First-principles data

GGA-PBEsol predicts that the (111) surface of fluorite-type CoSi2 (15.3 Å thick layer) has a density of states within about 0.2 eV of the Fermi level of 0.457 states/eV per atom.
MEAM (force field) predicts that the (11-20) surface of FeCo6 [R-3m] (4.9 Å film) has a surface energy of 2.1 J/m².
GGA-PBE gives a bromine substitutional on sulfur in LiGaS2 (lithium gallium sulfide) [No. 122] (substituted fraction x = 1/16) a substitution energy of 1.4 eV.
GGA-PBEsol gives the (11-20) surface of Ga3P2As [P3m1] (7.8 Å film) a computed smallest direct gap of 1.471 eV.
GGA-PBE predicts that a (001) film of RhCo (about 8 Å thick ({10-11} on the underlying hexagonal axes), with Ni for the outermost Co) has a net moment of 1.0 μB per atom.
GGA-PBE predicts that the (001) surface of ZrTa2C3 (zirconium tantalum carbide) [No. 71] (4.8 Å thick layer) has a mean distance to the nearest neighbour of 2.218 Å, a distance between the film's outermost nuclei of 3.341 Å and a shortest distance between two atoms of 2.153 Å.
GGA-PBEsol predicts that a neutral nitrogen self-interstitial in Zr3CN2 [No. 164] (cell size N_atoms = 24) has a density of states within about 0.4 eV of the Fermi level of 0.251 states/eV per atom.
PET-OMat-S (machine-learned potential) gives Fe2Co2PtNi intermetallic [No. 38] (remark: without LO-TO splitting) a top optical phonon of 254 cm⁻¹.
PBE+D3(BJ) gives an atomically thin sheet of In2SSe2 [No. 8] (1 ML) (remark: doubtful) an ionization potential of 6.2 eV.
rev-vdW-DF2 predicts that a neutral cesium vacancy in Cs2LiIrC6N6 [No. 225] (pure-element reservoirs, 32-atom supercell) (remark: doubtful: it includes the strain energy of another functional's geometry) has a defect formation energy of 5.6 eV.
PET-OMat-S (machine-learned potential) gives a copper substitutional on iridium in C15 YIr2 [No. 227] (substituted fraction x = 1/16) a substitution energy of 0.7 eV.
PBE+D3(BJ) gives As4S2Se2BrCl3 [No. 6] (remark: doubtful) a hole mass (harmonic mean over directions) of 1.116 m_e.
DFT-LDA predicts that a (001) surface slab of Ag (≈12-Å-thick layer) has a lattice constant a of 2.829 Å, a mean distance to the nearest neighbour of 2.811 Å and a height between the outermost atoms of 9.951 Å.
DFT-LDA gives an antimony substitutional on molybdenum in MoWS4 (molybdenum tungsten sulfide) [No. 187] (substituted fraction x = 1/4) (remark: doubtful) a net spin moment of the cell of 0.002 μB and a largest spin moment on one atom of 0.000 μB.
PBE+D3(BJ) gives an atomically thin sheet of 3R-GaSe (N = 3 layers) a mean distance to the nearest neighbour of 2.468 Å, a height between the outermost atoms of 20.72 Å and a mean spacing of the layers of 7.944 Å.
GGA-PBE predicts that a neutral oxygen vacancy (site 2 of 6) in GaAl3O6 (gallium aluminum oxide) [No. 8] (cell size N_atoms = 30) has a mean outward shift of the defect site's first shell of neighbours of -0.148 Å and a largest shift of a host atom of 0.497 Å.